Mg5SSe4 [I-4, No. 82] | PET-MAD-S 1.6 (machine-learned potential) | c44: 26.54 GPa | maximum phonon frequency at Γ (simulation cell): 327.4 1/cm | ν_H: 0.336 | aggregate compressional wave velocity V_P: 4.904 km s⁻¹ | v_t (polycrystal): 2.436 km s⁻¹ | Debye temperature (elastic): 276.2 K
SbVO4 [P2_1/c, No. 14] | r²SCAN (remark: not the ground state) | wavenumber of the lowest-lying optical phonon at the Brillouin zone centre (negative if imaginary): 136.0 1/cm